Simulation summary

TaMo2O6 (#7)
functional: r²SCAN+U
density ρ: 7.29 g/cc

LaRh3ZnSi (P-6m2)
functional: r²SCAN
energy relative to the most stable decomposition products: 10 meV atom⁻¹
density of states at the Fermi level: 0.53 per eV per atom